DFT results

We ran a fit to the RPA's screening (on r2SCAN's bands) on ZnAlSbTe (R3m) and found that its inverse screening length is 1.15 Å⁻¹.

We ran a fit to the RPA's screening (on r2SCAN's bands) on Tl2HgSiTe4 (I-42m) and found that its inverse screening length is 1.17 Å⁻¹.

We ran a fit to the RPA's screening (on r2SCAN's bands) on Ca4N2S (Cmcm) and found that its inverse screening length is 1.29 Å⁻¹.

We ran a fit to the RPA's screening (on r2SCAN's bands) on NaOCN (Cm) and found that its inverse screening length is 1.36 Å⁻¹.

We ran a fit to the RPA's screening (on r2SCAN's bands) on PtSi3P2 (P1) and found that its inverse screening length is 1.32 Å⁻¹.